Formula, Space group, Theory, Result
ScMnIn5, P4/mmm, r²SCAN, average partial charge on scandium by Bader partitioning 1.40 e; average partial charge on manganese by Bader partitioning 0.26 e; average partial charge on indium by Bader partitioning -0.33 e
tetragonal Pd4Pt5Zn, "P4/mmm, no. 123", r²SCAN, average partial charge on palladium by Bader partitioning 0.13 e; average partial charge on platinum by Bader partitioning -0.24 e; average partial charge on zinc by Bader partitioning 0.68 e
Sr2MgRhZn6, R-3m, r²SCAN, average partial charge on strontium by Bader partitioning 1.35 e; average partial charge on magnesium by Bader partitioning 1.36 e; average partial charge on rhodium by Bader partitioning -1.23 e; average partial charge on zinc by Bader partitioning -0.47 e
triclinic Ti2ON2, "P1, no. 1", r²SCAN, average partial charge on titanium by Bader partitioning 2.16 e; average partial charge on oxygen by Bader partitioning -1.29 e; average partial charge on nitrogen by Bader partitioning -1.52 e